Compound & Symmetry & Functional & Remark & Incompressibility [GPa] \\
\hline
Ta2NbGe6 & C222 & DFT-PBEsol & - & 166 \\
Mg3ZnGe4O12 & C2 & rigid-ion Morse (force field) & - & 61 \\
Ag2CuAl2 & Immm & EAM (force field) & doubtful: it relaxed to a cell whose proportions differ from the given one's by over 8% & 120 \\
monoclinic HfZrCl$_{8}$ & P2 & SevenNet-l3i5+D3(BJ) (machine-learned potential) & - & 12 \\
trigonal Fe$_{2}$PdCo$_{3}$Ni$_{3}$ & P31m & EAM (force field) & - & 157 \\
tetragonal AgAuCu$_{2}$In$_{8}$ & P422 & SevenNet-0 (machine-learned potential) & - & 52 \\
Zn4Hf3ZrO12 & R3 & SevenNet-l3i5 (machine-learned potential) & - & 145 \\
ScInAl2O6 & R3 & MACE-MPA-0 (machine-learned potential) & - & 190 \\